Crystal & Symmetry & Case & Theory & Calculated minimum direct energy gap [eV] \\
\hline
GeScSbS$_4$ & R3m & - & HSEsol & 0.676 \\
PbSiCl$_6$ & C2 & uniaxially strained by -1.2% along [100] & PBE+D3(BJ) & 3.576 \\